PBE run on In₂N₇Sc₅ (#12) finished: lattice constant a = 10.65 Å, lattice constant b = 3.242 Å, lattice constant c = 9.713 Å
PBEsol run on CsF₃Ti (#221) finished: lattice constant a = 4.270 Å
PBE run on Ge₄Si₅Sn (#44), point defect Ga_Si (site 3 of 5), 20% Ga-doped finished: lattice constant a = 3.951 Å, lattice constant b = 4.027 Å, lattice constant c = 29.62 Å, mean distance from the doped site to its 4 nearest neighbours = 2.475 Å, change in volume per atom = 2.027 %
PBE+D3(BJ) run on In4TeSeS2 (P3m1), Cl substituting for S (site 2 of 2), 1 in 8 finished: lattice constant a = 4.059 Å, lattice constant c = 16.59 Å, mean distance from the doped site to its 3 nearest neighbours = 2.740 Å, change in volume per atom = 0.777 %